Computed values

| Formula | Case | Functional | Remark | Transition level above valence band of amorphous InGaZnO4 (+1/0) [eV] |
|---|---|---|---|---|
| missing O atom with S added, near the boundary of amorphous SiO2 on amorphous InGaZnO4 | 6.4 angstroms inside the InGaZnO4 (amorphous) from interface 1 | HISS | one site in one model; a metastable level in HSE06; the same calculation in HSE06 missed its lab check | 1.25 |